Simulation summary

Calculations on an O vacancy near the interface of amorphous HfO2 on amorphous In3GaZn2O8 (1.4 Å into the amorphous HfO2 from interface 2, total charge 0, reaction: the O vacancy + H2 → 2 H on its cations) with HISS (remark: one path at one site in one model; not checked against measurements) yield an activation energy of the forward reaction of 0.23 eV, a reverse energy barrier of 1.47 eV and a reaction energy, ΔE of -1.23 eV.
Calculations on the gas-phase protolysis MoH2Cp2 + CH3OH → MoH2(CH3O)Cp + CpH with ωB97X-D3(BJ) yield an activation entropy ΔS‡ at 298 K and 1 bar for the singlet pathway from isolated reactants of -166.2 J/(mol K) and a ZPE(TS) − ΣZPE(isolated reactants) for the singlet path of -6.8 kJ mol⁻¹.